Simulation summary

r2SCAN+rVV10 predicts that BiScO4 in I41md has a bulk modulus B of 166 GPa. r2SCAN predicts that ThCoGe2 in Cmcm has a bulk modulus B of 132 GPa. r2SCAN gives Li2PtAl2 in P-3m1 a bulk modulus B of 48 GPa. LDA gives Hf3Ir4Si4 in Immm a bulk modulus B of 241 GPa. r2SCAN predicts that KSnAs in P63mc has a bulk modulus B of 29 GPa. r2SCAN predicts that Cs2Ga2O(BO3)2 in P-31c has a bulk modulus B of 55 GPa. LDA gives Mg5Ag9 in Cm a bulk modulus B of 97 GPa. r2SCAN predicts that La3Ge5 in R32 has a bulk modulus B of 71 GPa. r2SCAN gives Ni2CuZn4 in I4/mmm a bulk modulus B of 139 GPa. r2SCAN+rVV10 predicts that K2BaAu4 in R-3m has a bulk modulus B of 14 GPa. r2SCAN gives Mg2ThS4 in Pnma a bulk modulus B of 74 GPa. r2SCAN+rVV10 gives Cs2AgTaTe4 in Fddd a bulk modulus B of 16 GPa. r2SCAN gives Y3Ni11 in Fm-3m a bulk modulus B of 109 GPa. r2SCAN predicts that Ta2Fe3AlSb in Pnma has a bulk modulus B of 208 GPa. r2SCAN predicts that La2YThN4 in Imma has a bulk modulus B of 152 GPa. r2SCAN gives Sc3ZrC3 in I4132 a bulk modulus B of 126 GPa.